Simulation summary

Crystal  Symmetry  Method  Density of states within about 0.4 eV of the Fermi level [states/eV per atom]
Sc3Co2Ge3  Cmcm  optB86b-vdW  0.683